Calculated properties

Sr2Au6Sn3 (space group P-62m); r2SCAN; Au–Sn nearest-neighbor distance 2.67 Å; Sr–Au nearest-neighbor distance 3.40 Å
Ba2N2At (space group C2/c); r²SCAN+rVV10; nearest-neighbour N–N distance 1.29 Å; Ba–N nearest-neighbor distance 2.56 Å; Ba–At nearest-neighbor distance 3.64 Å
Ac1 Mn1 O6 Te1 (space group Cc, monoclinic); r²SCAN+U; Te–O nearest-neighbor distance 1.89 Å; Mn–O nearest-neighbor distance 1.93 Å; Ac–O nearest-neighbor distance 2.50 Å
TlPbUCl6 (space group P-31c); r²SCAN+U; U–Cl nearest-neighbor distance 2.78 Å; Pb–Cl nearest-neighbor distance 2.90 Å; Tl–Cl nearest-neighbor distance 3.23 Å
Y4SiSe3 (space group I4/mmm); r2SCAN; Y–Si nearest-neighbor distance 2.80 Å; Y–Se nearest-neighbor distance 2.89 Å
FeSb2F12 (space group P-1); r²SCAN+U+rVV10; Sb–F nearest-neighbor distance 1.85 Å; Fe–F nearest-neighbor distance 2.05 Å
Au5 Pd1 Sn8 (space group I-4, tetragonal); r2SCAN; Au–Sn nearest-neighbor distance 2.79 Å; Pd–Sn nearest-neighbor distance 2.90 Å
Cr1 Fe3 O16 V4 (space group C2, monoclinic); r²SCAN+U; V–O nearest-neighbor distance 1.66 Å; Cr–O nearest-neighbor distance 1.92 Å; Fe–O nearest-neighbor distance 1.92 Å
Cu1 F6 Pb1 Pd1 (space group C2, monoclinic); r²SCAN+U; Cu–F nearest-neighbor distance 1.88 Å; Pd–F nearest-neighbor distance 1.97 Å; Pb–F nearest-neighbor distance 2.34 Å
Co1 Mo2 Pt8 (space group C2/m, monoclinic); r2SCAN; Mo–Pt nearest-neighbor distance 2.71 Å; nearest-neighbour Pt–Pt distance 2.71 Å; Co–Pt nearest-neighbor distance 2.74 Å
Am4 O11 Pa2 (space group C2, monoclinic); r2SCAN; Pa–O nearest-neighbor distance 2.22 Å; Am–O nearest-neighbor distance 2.32 Å
Mn3 Ta2 V1 (space group P63/mmc, hexagonal); r2SCAN; nearest-neighbour Mn–Mn distance 2.41 Å; V–Mn nearest-neighbor distance 2.49 Å; Ta–Mn nearest-neighbor distance 2.89 Å
Al1 Ga1 Mg2 (space group C2/m, monoclinic); r2SCAN; Mg–Ga nearest-neighbor distance 2.88 Å; nearest-neighbour Al–Al distance 2.92 Å
Ag1 Co2 Zn3 (space group Cmmm, orthorhombic); r2SCAN; Co–Zn nearest-neighbor distance 2.54 Å; Ag–Zn nearest-neighbor distance 2.62 Å
CuGa2 (space group I4/mcm); r2SCAN; nearest-neighbour Cu–Cu distance 2.45 Å; Cu–Ga nearest-neighbor distance 2.59 Å
SnTe2Se (space group Cmcm); r²SCAN+rVV10; Sn–Se nearest-neighbor distance 2.85 Å; nearest-neighbour Te–Te distance 3.03 Å
Br5 N2 Tl4 (space group C2/m, monoclinic); r²SCAN+rVV10; nearest-neighbour N–N distance 1.09 Å; Tl–Br nearest-neighbor distance 3.04 Å
B1 Hf2 Rh6 (space group Fm-3m, cubic); r2SCAN; Rh–B nearest-neighbor distance 2.05 Å; Hf–Rh nearest-neighbor distance 2.82 Å
F13 V6 (space group P-1, triclinic); r²SCAN+U; V–F nearest-neighbor distance 1.93 Å
Br2 Cu2 I1 Rb1 (space group P21/m, monoclinic); r²SCAN+rVV10; Cu–Br nearest-neighbor distance 2.48 Å; Cu–I nearest-neighbor distance 2.64 Å; Rb–Br nearest-neighbor distance 3.41 Å
Al1 Ca8 In2 (space group Immm, orthorhombic); r2SCAN; Ca–Al nearest-neighbor distance 3.17 Å; Ca–In nearest-neighbor distance 3.36 Å; nearest-neighbour Ca–Ca distance 3.43 Å
NbWB2 (space group Amm2); r2SCAN; nearest-neighbour B–B distance 1.87 Å; W–B nearest-neighbor distance 2.36 Å; Nb–B nearest-neighbor distance 2.37 Å
Pd11 V1 (space group Cmmm, orthorhombic); r2SCAN; nearest-neighbour Pd–Pd distance 2.67 Å; V–Pd nearest-neighbor distance 2.70 Å
Ca2 Rh2 Sn3 Zn1 (space group Cm, monoclinic); r2SCAN; Rh–Zn nearest-neighbor distance 2.65 Å; Rh–Sn nearest-neighbor distance 2.66 Å; Ca–Rh nearest-neighbor distance 2.91 Å